According to rev-vdW-DF2, YGaTe3 (Cmc21) has a volumetric mass density of 5.30 g/cc and a formation energy with respect to competing phases of 45 meV per atom. According to r2SCAN+rVV10, La$_2$I$_3$Cl$_3$ (P$\bar{6}$) has an average volume per atom of 31.7 Å3/atom. According to DFT (PBEsol), C in dilute solid solution in Hf$_2$AlN MAX phase has a solution energy of C on the N site of -1.87 eV, an enthalpy of solution of C substituting for N at the solubility limit of -0.05 eV and a C_N defect relaxation volume ΔV$_{rel}$ of 1.9 Å^3. According to DFT (r2SCAN), double perovskite Ba$_2$MnMoO$_6$ has an E$_f$ of -2.68 eV per atom.